{"compound": "KSbTe2S6", "space_group": "R3, No. 146", "method": "r2SCAN+rVV10 shifted to the HSE06 gap", "calculated blueshift of the absorption onset from the bandgap [eV]": 0.08, "direct absorption onset at α = 10 μm⁻¹ [eV]": 2.21, "α_direct at λ = 589 nm [per μm]": 7.4, "ideal solar cell efficiency η (thickness L = 0.5 μm, direct absorption) [%]": 27.2}